{"formula": "triclinic Cu14Au19Pt2", "sg": "#1", "case": "dopants close together", "xc": "DFT-r2SCAN", "shortest Pt–Pt distance [angstrom]": 2.809}
{"formula": "triclinic Rh3PtRu8", "sg": "#1", "case": "dopants close together", "xc": "DFT-r2SCAN", "shortest Pt–Pt distance [angstrom]": 2.708}